DFT results

* Rb2SiOSe2 [C2/m]: r2SCAN+rVV10 calculated direct gap Eg^dir 3.36 eV
* KPuBr6 [R-3]: r2SCAN+rVV10 calculated direct gap Eg^dir 0.85 eV, calculated Eg (with SOC) 0.88 eV
* ZnInF4 [P1]: r²SCAN calculated direct gap Eg^dir 3.29 eV
* C5H5CoN5O3 [P-1]: HSE calculated direct gap Eg^dir 2.69 eV